{"formula": "Nd2Co2SiC", "sg": "Immm", "xc": "DFT-r2SCAN", "formation energy per atom [eV per atom]": -0.44}
{"formula": "rubidium metaphosphate", "sg": "P21/c", "xc": "DFT-r2SCAN", "formation energy per atom [eV per atom]": -2.44}
{"formula": "YAl6", "sg": "P4/nbm", "xc": "DFT-r2SCAN", "formation energy per atom [eV per atom]": -0.18}
{"formula": "Mg4MnTe4S", "sg": "I-4", "xc": "r2SCAN+rVV10", "formation energy per atom [eV per atom]": -1.03}
{"formula": "Ba2TaWO6", "sg": "Fm-3m", "xc": "r2SCAN+U", "formation energy per atom [eV per atom]": -3.02}
{"formula": "Ti2Pt9Sb", "sg": "P4/mmm", "xc": "DFT-r2SCAN", "formation energy per atom [eV per atom]": -0.66}
{"formula": "LaSn4", "sg": "Imma", "xc": "DFT-r2SCAN", "formation energy per atom [eV per atom]": -0.39}
{"formula": "Ca2Pt3CuSi4", "sg": "P-4m2", "xc": "DFT-r2SCAN", "formation energy per atom [eV per atom]": -0.88}
{"formula": "Yb3Rh3Ga8", "sg": "Immm", "xc": "DFT-r2SCAN", "formation energy per atom [eV per atom]": -0.70}
{"formula": "Sc2MnFe3", "sg": "P63/mmc", "xc": "DFT-r2SCAN", "formation energy per atom [eV per atom]": -0.09}
{"formula": "Na3LiTi2Si4O14·2H2O", "sg": "C2/c", "xc": "DFT-r2SCAN", "formation energy per atom [eV per atom]": -2.55}
{"formula": "MgPt2Zn2", "sg": "P4/mbm", "xc": "DFT-r2SCAN", "formation energy per atom [eV per atom]": -0.65}
{"formula": "Li6Ni5O10", "sg": "P-1", "xc": "r2SCAN+U", "formation energy per atom [eV per atom]": -1.49}
{"formula": "Pd3CuZn2", "sg": "P4/mmm", "xc": "DFT-r2SCAN", "formation energy per atom [eV per atom]": -0.47}
{"formula": "Ni4Cu9Al11", "sg": "Cmmm", "xc": "DFT-r2SCAN", "formation energy per atom [eV per atom]": -0.32}
{"formula": "PdPtCl6", "sg": "C2/m", "xc": "r2SCAN+rVV10", "formation energy per atom [eV per atom]": -0.65}
{"formula": "NiSiAsP2", "sg": "Cm", "xc": "DFT-r2SCAN", "formation energy per atom [eV per atom]": -0.21}
{"formula": "ordered BaTe0.5S0.5", "sg": "P4/mmm", "xc": "r2SCAN+rVV10", "formation energy per atom [eV per atom]": -2.19}
{"formula": "V6NiRh", "sg": "Pm-3", "xc": "DFT-r2SCAN", "formation energy per atom [eV per atom]": -0.26}
{"formula": "Ni2PdSe4", "sg": "P-1", "xc": "DFT-r2SCAN", "formation energy per atom [eV per atom]": -0.33}
{"formula": "ScHf5Zr2", "sg": "Fmm2", "xc": "DFT-r2SCAN", "formation energy per atom [eV per atom]": 0.00}
{"formula": "SrLa2MgRu", "sg": "P4/mmm", "xc": "DFT-r2SCAN", "formation energy per atom [eV per atom]": -0.15}
{"formula": "Fr2TlInCl6", "sg": "Fm-3m", "xc": "r2SCAN+rVV10", "formation energy per atom [eV per atom]": -1.81}
{"formula": "Fe2OF2", "sg": "C2/c", "xc": "r2SCAN+U", "formation energy per atom [eV per atom]": -2.06}
{"formula": "full-Heusler Mn2TiAl", "xc": "DFT-r2SCAN", "formation energy per atom [eV per atom]": -0.30}
{"formula": "Na2Mn2PaTe6", "sg": "C2/m", "xc": "r2SCAN+rVV10", "formation energy per atom [eV per atom]": -0.82}
{"formula": "CeSc(BO3)2", "sg": "R-3", "xc": "r2SCAN+U", "formation energy per atom [eV per atom]": -3.38}
{"formula": "Ca2PdSi2", "sg": "C2/m", "xc": "DFT-r2SCAN", "formation energy per atom [eV per atom]": -0.72}
{"formula": "RhPd8Cu2", "sg": "C2/m", "xc": "DFT-r2SCAN", "formation energy per atom [eV per atom]": -0.01}
{"formula": "GeHTe", "sg": "P-1", "xc": "r2SCAN+rVV10", "formation energy per atom [eV per atom]": 0.01}
{"formula": "NdMn2Ge2", "sg": "I4/mmm", "xc": "DFT-r2SCAN", "formation energy per atom [eV per atom]": -0.62}
{"formula": "Ca2Gd2NiMnO8", "sg": "Cm", "xc": "r2SCAN+U", "formation energy per atom [eV per atom]": -2.90}